Computed values

- HfS2 (No. 166): r2SCAN+rVV10 mean coefficient of linear thermal expansion at 100 K 6.3 ppm/°C, mean coefficient of linear thermal expansion at 200 K 8.8 ppm/°C, mean coefficient of linear thermal expansion at 300 K 9.6 ppm/°C, mean coefficient of linear thermal expansion at 400 K 10.0 ppm/°C, mean coefficient of linear thermal expansion at 500 K 10.1 ppm/°C, mean coefficient of linear thermal expansion at 700 K 10.3 ppm/°C
- Ti8CN7 (Fm-3m): r2SCAN mean coefficient of linear thermal expansion at 100 K 2.5 ppm/°C, mean coefficient of linear thermal expansion at 200 K 5.5 ppm/°C, mean coefficient of linear thermal expansion at 300 K 7.2 ppm/°C, mean coefficient of linear thermal expansion at 400 K 8.1 ppm/°C, mean coefficient of linear thermal expansion at 500 K 8.6 ppm/°C, mean coefficient of linear thermal expansion at 700 K 9.1 ppm/°C
- BaLu2O4 (No. 62): r2SCAN mean coefficient of linear thermal expansion at 1000 K 10.4 ppm/°C, mean coefficient of linear thermal expansion at 1300 K 10.5 ppm/°C
- Ti7VN8 (No. 225): r2SCAN mean coefficient of linear thermal expansion at 1000 K 9.1 ppm/°C, mean coefficient of linear thermal expansion at 1300 K 9.3 ppm/°C
- LaFeSi (No. 129): r2SCAN mean coefficient of linear thermal expansion at 100 K 7.2 ppm/°C, mean coefficient of linear thermal expansion at 200 K 9.9 ppm/°C, mean coefficient of linear thermal expansion at 300 K 10.8 ppm/°C, mean coefficient of linear thermal expansion at 400 K 11.2 ppm/°C, mean coefficient of linear thermal expansion at 500 K 11.4 ppm/°C, mean coefficient of linear thermal expansion at 700 K 11.6 ppm/°C
- strontium sulfoapatite (Sr10(PO4)6S): r2SCAN mean coefficient of linear thermal expansion at 1000 K 13.2 ppm/°C, mean coefficient of linear thermal expansion at 1300 K 13.3 ppm/°C
- Tb2FeC4 (No. 72): r2SCAN mean coefficient of linear thermal expansion at 1000 K 9.0 ppm/°C, mean coefficient of linear thermal expansion at 1300 K 9.1 ppm/°C
- ZrSiTe (No. 129): r2SCAN+rVV10 mean coefficient of linear thermal expansion at 100 K 8.8 ppm/°C, mean coefficient of linear thermal expansion at 200 K 12.0 ppm/°C, mean coefficient of linear thermal expansion at 300 K 12.9 ppm/°C, mean coefficient of linear thermal expansion at 400 K 13.3 ppm/°C, mean coefficient of linear thermal expansion at 500 K 13.5 ppm/°C, mean coefficient of linear thermal expansion at 700 K 13.9 ppm/°C
- Hf2ZrN2 (R-3m): r2SCAN mean coefficient of linear thermal expansion at 100 K 3.1 ppm/°C, mean coefficient of linear thermal expansion at 200 K 5.3 ppm/°C, mean coefficient of linear thermal expansion at 300 K 6.3 ppm/°C, mean coefficient of linear thermal expansion at 400 K 6.8 ppm/°C, mean coefficient of linear thermal expansion at 500 K 7.1 ppm/°C, mean coefficient of linear thermal expansion at 700 K 7.4 ppm/°C
- Y3Al2 (No. 136): r2SCAN mean coefficient of linear thermal expansion at 1000 K 12.1 ppm/°C, mean coefficient of linear thermal expansion at 1300 K 12.3 ppm/°C
- Al6C3N2 (No. 166): r2SCAN mean coefficient of linear thermal expansion at 1300 K 7.2 ppm/°C
- LaRh3B2 (P6/mmm): r2SCAN mean coefficient of linear thermal expansion at 100 K 6.4 ppm/°C, mean coefficient of linear thermal expansion at 200 K 9.4 ppm/°C, mean coefficient of linear thermal expansion at 300 K 10.7 ppm/°C, mean coefficient of linear thermal expansion at 400 K 11.2 ppm/°C, mean coefficient of linear thermal expansion at 500 K 11.6 ppm/°C, mean coefficient of linear thermal expansion at 700 K 11.8 ppm/°C
- Ag2MgSnS4 (No. 82): r2SCAN mean coefficient of linear thermal expansion at 1000 K 6.8 ppm/°C, mean coefficient of linear thermal expansion at 1300 K 6.8 ppm/°C
- BaHf(BO3)2 (No. 167): r2SCAN mean coefficient of linear thermal expansion at 100 K 2.3 ppm/°C, mean coefficient of linear thermal expansion at 200 K 3.9 ppm/°C, mean coefficient of linear thermal expansion at 300 K 4.7 ppm/°C, mean coefficient of linear thermal expansion at 400 K 5.2 ppm/°C, mean coefficient of linear thermal expansion at 500 K 5.5 ppm/°C, mean coefficient of linear thermal expansion at 700 K 5.9 ppm/°C
- AgCuCdSiS4 (I-4): r2SCAN mean coefficient of linear thermal expansion at 100 K 3.5 ppm/°C, mean coefficient of linear thermal expansion at 200 K 6.8 ppm/°C, mean coefficient of linear thermal expansion at 300 K 8.0 ppm/°C, mean coefficient of linear thermal expansion at 400 K 8.6 ppm/°C, mean coefficient of linear thermal expansion at 500 K 8.8 ppm/°C, mean coefficient of linear thermal expansion at 700 K 9.1 ppm/°C
- ScGaO3 (C2/c): r2SCAN mean coefficient of linear thermal expansion at 200 K 2.9 ppm/°C, mean coefficient of linear thermal expansion at 300 K 4.4 ppm/°C, mean coefficient of linear thermal expansion at 400 K 5.2 ppm/°C, mean coefficient of linear thermal expansion at 500 K 5.6 ppm/°C, mean coefficient of linear thermal expansion at 700 K 6.1 ppm/°C, mean coefficient of linear thermal expansion at 1000 K 6.3 ppm/°C